compound, symmetry, theory, result
KPtSn3, #107, r2SCAN, mean Bader charge (K) 0.76 e; mean Bader charge (Pt) -1.22 e; mean Bader charge (Sn) 0.15 e
In2Ta3S6, #155, r2SCAN, states at the Fermi level per eV per atom of its element (In 5s) 0.021; states at the Fermi level per eV per atom of its element (In 5p) 0.057; states at the Fermi level per eV per atom of its element (Ta 5d) 0.66; states at the Fermi level per eV per atom of its element (S 3p) 0.066
CaLaMo2O6, #6, r2SCAN+U, hole mass (along [101]) 2.4 m_e; hole mass (along b) 20 m_e; hole mass (at 2° from [10−1]) 38 m_e
Rb2Tl2GeO4, #11, r2SCAN+rVV10, "electrons per atom (filled shells, Ge 4s) 0.5; band centre from the valence band top (filled shells, Ge 4s) -6.65 eV; electrons per atom (filled shells, Ge 4p) 1.0; band centre from the valence band top (filled shells, Ge 4p) -3.70 eV; electrons per atom (filled shells, O 2p) 5.1; band centre from the valence band top (filled shells, O 2p) -2.21 eV"
C2H10K4N2OPbSe4, #2, r2SCAN+rVV10, nearest neighbours (K–N) 2.79 Å; nearest neighbours (K–Se) 3.26 Å
La2PdAu, #26, r2SCAN, wavelength (dip in reflectance) 400 nm; reflectance (dip in reflectance) 39 %
Rb2NiPd2O6, #12, HSE06, sizes of the largest moments within atomic spheres (Ni) 1.71 μB
ordered YSn0.5Ge0.5, #11, r2SCAN, states at the Fermi level 0.44 per eV per atom